Measurements on ZnO (wurtzite, P63mc) at ambient pressure find a transverse speed of sound of 2.833 km/s (single crystal, 293 K, Hill average from single-crystal constants, ultrasonic pulse) and a Debye temperature of 416 K (extrapolated to 0 K). Measurements on ZnO (zincite, P63mc) at ambient pressure find a longitudinal speed of sound of 6.4 km/s. We ran PET-OMAD-S (machine-learned potential) on B1 ZnO (pressurized to 3 GPa) and found that its longitudinal wave speed c_L in a polycrystal is 6.561 km s⁻¹, its polycrystalline shear wave velocity is 3.301 km s⁻¹ and its θ_D from elastic constants is 519.3 K.

When InAlP2 (space group P-4m2, tetragonal) (+1.6% strain applied along the [110] axis) is calculated with PBEsol, the longitudinal wave speed c_L in a polycrystal is 5.819 km s⁻¹, the polycrystalline shear wave velocity is 3.202 km s⁻¹ and the θ_D from elastic constants is 374.4 K.